(100)-oriented tetragonal BeCd₃Te₄ surface [I4̄2m], 15.7 Å film | HSE06 | theoretical smallest direct gap: 1.431 eV
AgInTiS3 [Cmcm], (010) surface, 22.7 Å film | HSE06 | theoretical smallest direct gap: 0.324 eV
(112̄0)-oriented hexagonal ZnTe surface [P6₄22], 9.2 Å film | HSE06 | theoretical smallest direct gap: 1.341 eV; vs measured: bulk ZnTe (F-43m): band gap = 2.26 eV (298 K)
Ca2PbI6 [P-31m], sheet, 2 layers | HSE06+D3 | theoretical smallest direct gap: 4.236 eV | hole mass (harmonic mean over directions): 3.155 m_e
Cs2OsO2F4 [C2/m] | HSEsol+SOC | theoretical smallest direct gap: 3.183 eV
(110)-oriented tetragonal Ga₂SiS surface [I4̄2d], 7.8 Å film | PBEsol+D3(BJ) | theoretical smallest direct gap: 1.205 eV
(001)-oriented monoclinic Tl₂ZrBr₆ surface [C2/m], 12.2 Å film | HSE12 | theoretical smallest direct gap: 4.109 eV
(112̄0)-oriented hexagonal BaCaS₂ surface [P6₃/mmc], 8.3 Å film | HISS | theoretical smallest direct gap: 3.445 eV
Cs2In2As2O [C2/m], (110) surface, 12.1 Å film | HSE12 | theoretical smallest direct gap: 1.835 eV
(001)-oriented monoclinic RbAgS₃ surface [C2/c], 14.0 Å film | HISS | theoretical smallest direct gap: 3.049 eV
(010)-oriented monoclinic MgZn₃SSe₃ surface [Cm], 8.0 Å film | LDA | theoretical smallest direct gap: 2.207 eV
(001)-oriented SC16 GaAs surface [Pa3̄], 6.9 Å film | HSE06 | theoretical smallest direct gap: 2.301 eV; vs measured: bulk GaAs (F-43m): band gap = 1.4 eV (300 K)